First-principles data

crystal	symmetry	method	result
monoclinic Y<sub>10</sub>Ta<sub>4</sub>O<sub>25</sub> (yttrium tantalum oxide)	Pm	r2SCAN + SOC	valence spin splitting 0.00 meV; conduction spin splitting 0.00 meV
C7H6HgI2N2	P21/c	r2SCAN + SOC	valence spin splitting 0.00 meV; valence spin splitting coefficient α 0.00 eV Å; conduction spin splitting 0.00 meV; conduction spin splitting coefficient α 0.00 eV Å
tetragonal Cs<sub>4</sub>Sn<sub>3</sub>Br<sub>10</sub> (cesium tin bromide)	I4/mmm	r2SCAN + SOC	valence spin splitting 0.00 meV; valence spin splitting coefficient α 0.00 eV Å; conduction spin splitting 0.00 meV; conduction spin splitting coefficient α 0.00 eV Å
monoclinic SrLaAlS<sub>4</sub> (strontium lanthanum aluminum sulfide)	P2<sub>1</sub>/m	r2SCAN + SOC	valence spin splitting 0.00 meV; valence spin splitting coefficient α 0.00 eV Å; conduction spin splitting 0.00 meV; conduction spin splitting coefficient α 0.00 eV Å
monoclinic Mg(HSeO<sub>3</sub>)<sub>2</sub> (magnesium hydrogen selenite)	P2<sub>1</sub>/c	r2SCAN + SOC	valence spin splitting 0.00 meV; valence spin splitting coefficient α 0.00 eV Å; conduction spin splitting 0.00 meV; conduction spin splitting coefficient α 0.00 eV Å
monoclinic C<sub>18</sub>H<sub>12</sub>F<sub>2</sub>O<sub>6</sub>	P2<sub>1</sub>/c	r2SCAN + SOC	valence spin splitting 0.00 meV; valence spin splitting coefficient α 0.00 eV Å; conduction spin splitting 0.00 meV; conduction spin splitting coefficient α 0.00 eV Å
triclinic C<sub>16</sub>H<sub>15</sub>Cl<sub>2</sub>NO<sub>2</sub>S	P-1	r2SCAN + SOC	valence spin splitting 0.00 meV; valence spin splitting coefficient α 0.00 eV Å; conduction spin splitting 0.00 meV; conduction spin splitting coefficient α 0.00 eV Å
C14H18Cl2N2O2Ti	Cc	r2SCAN + SOC	valence spin splitting 0.00 meV; conduction spin splitting 0.00 meV
monoclinic RbGeCl<sub>2</sub>F	P2<sub>1</sub>/m	r2SCAN + SOC	valence spin splitting 0.00 meV; valence spin splitting coefficient α 0.00 eV Å; conduction spin splitting 0.00 meV; conduction spin splitting coefficient α 0.00 eV Å
triclinic C<sub>18</sub>H<sub>12</sub>N<sub>2</sub>O<sub>2</sub>	P-1	r2SCAN + SOC	valence spin splitting 0.00 meV; valence spin splitting coefficient α 0.00 eV Å; conduction spin splitting 0.00 meV; conduction spin splitting coefficient α 0.00 eV Å
rhombohedral CsClO<sub>3</sub> (caesium chlorate)	R3m	r2SCAN + SOC	valence spin splitting 4 meV; valence spin splitting coefficient α 0.05 eV Å; conduction spin splitting 0.00 meV
orthorhombic RbMoO<sub>3</sub>(IO<sub>3</sub>) (rubidium molybdenyl iodate)	Pna2<sub>1</sub>	r2SCAN + SOC	valence spin splitting 6 meV; conduction spin splitting 4 meV